DFT results

| formula | space group | system | method | result |
|---|---|---|---|---|
| Ru$_{2}$Sn$_{3}$Ti$_{3}$ | P-62m | neutral Sn$_{Ru}$, supercell of 24 atoms | DFT-PBEsol | electronic DOS in a window of about ±0.4 eV centered on the Fermi energy 0.664 states/eV per atom |
| Ca2Pt7CuP3 | I-4m2 | - | SOGGA | electronic DOS in a window of about ±0.4 eV centered on the Fermi energy 0.451 states/eV per atom |
| UNi4Zn | F-43m | Li substituting for Zn, 1 in 4 | DFT-HSE06 | electronic DOS in a window of about ±0.4 eV centered on the Fermi energy 0.687 states/eV per atom |
| CoFe$_{2}$Ga | P4/mmm | - | DFT-PBEsol | electronic DOS in a window of about ±0.4 eV centered on the Fermi energy 0.820 states/eV per atom; spin polarization P close to the Fermi level -57.73 %; highest spin moment of any atom 2.454 μ_B |